Simulation summary

1. InGa2As3 (I-4m2, no. 119): PET-OMat-S (machine-learned potential) ΔE_f -0.28 eV atom⁻¹
2. TaCr4C5 (R-3m, no. 166): GGA-PBEsol ΔE_f -0.02 eV atom⁻¹
3. TiVO4 (I41md): revPBE (remark: doubtful: it includes the strain energy of another functional's geometry) ΔE_f -2.51 eV atom⁻¹
4. YScV2O6 (P-3m1), spins ferromagnetic: r²SCAN (remark: doubtful: it includes the strain energy of another functional's geometry) ΔE_f -3.19 eV atom⁻¹
5. PbRu2SnO6 (P4/mmm, no. 123): GGA-PBE (remark: doubtful: it includes the strain energy of another functional's geometry) ΔE_f -0.76 eV atom⁻¹
6. BaSnZrTiO6 (F-43m, no. 216): MACE-MPA-0 (machine-learned potential) ΔE_f -2.85 eV atom⁻¹
7. Hf2SnPtS8 (P2/m, no. 10): PET-OMAD-S+D3(BJ) (machine-learned potential) ΔE_f -1.14 eV atom⁻¹
8. Zn6SSe5 (Cm, no. 8): PET-OMAD-S (machine-learned potential) ΔE_f -0.69 eV atom⁻¹
9. CaAl2 (P6/mmm, no. 191), P-3m1 starting geometry: PET-MAD-S 1.6 (machine-learned potential) ΔE_f -0.28 eV atom⁻¹; vs experimental value: CaAl2 (Fd-3m): formation enthalpy -100 kJ/mol
10. KBiZr2O6 (C2/m, no. 12): GGA-PBE ΔE_f -2.50 eV atom⁻¹
11. GaB2Sb3 (Cc, no. 9): PBEsol+D3(BJ) (remark: doubtful: it includes the strain energy of another functional's geometry) ΔE_f 0.28 eV atom⁻¹
12. Ho2Gd2B2C3 (Pbam, no. 55): PBE+U ΔE_f -0.26 eV atom⁻¹
13. TaVN2 (P-6, no. 174): revTPSS (remark: doubtful: it includes the strain energy of another functional's geometry) ΔE_f -1.10 eV atom⁻¹
14. GaAl2Sb2As (P3m1): GGA-PBE ΔE_f -0.23 eV atom⁻¹
15. mercury thiogallate (Aem2, no. 39): r²SCAN ΔE_f -0.65 eV atom⁻¹
16. In6GaNAs6 (R3m): GGA-PBEsol ΔE_f -0.02 eV atom⁻¹